- quartz (SiO$_2$) in No. 154, complex of the O vacancy and a Ge dopant on a Si site (V$_{O}$–Ge$_{Si}$), charge +1, spin 1/2, about C1 symmetry, nucleus: O with 1 Si at 1.61 Å and 1 Ge at 1.75 Å, 1.75 Å from the atom with the most spin, the highest in isotropic coupling's size of 3 such: r²SCAN on HSE06 geometries (remark: this charge is never the stable one) ¹⁷O NQCC -6.26 MHz, net unpaired spin inside the atomic Voronoi polyhedron 0.088 electrons